{"compound": "HfZrTa2Ge2", "space_group": "I4mm", "system": "uniaxially strained by -1% along [110]", "method": "DFT (PBEsol)", "cell volume per atom [A^3/atom]": 17.9}
{"compound": "SrCaZnN2", "space_group": "I4mm", "method": "N12-SX", "theoretical min. direct gap [eV]": 1.849}
{"compound": "PtAlSn", "space_group": "F-43m", "method": "r2SCAN meta-GGA", "mass per unit volume [g/cc]": 9.650, "mean nearest-neighbor separation [Å]": 2.670, "mean bond length at the Sn site for 4-fold coordination [Å]": 2.670, "mean bond length at the Al site for 4-fold coordination [Å]": 2.670}
{"compound": "Sn4CO", "space_group": "P2/m", "method": "HSE06 hybrid DFT", "Debye temperature derived from elastic moduli [K]": 188.1}